Computed values

Substitutional Hf (Hf_C) in C (carbon) (space group Fd-3m, #227) was studied in r2SCAN meta-GGA, where its distance from the Hf atom to its nearest neighbour, C (charge +1) equals 1.88 Å, its displacement of the Hf atom from the lattice site (charge +1) equals 0.42 Å, its distance from the Hf atom to its nearest neighbour, C (charge 0) equals 1.87 Å, its displacement of the Hf atom from the lattice site (charge 0) equals 0.45 Å, its distance from the Hf atom to its nearest neighbour, C (charge -1) equals 1.89 Å and its displacement of the Hf atom from the lattice site (charge -1) equals 0.07 Å.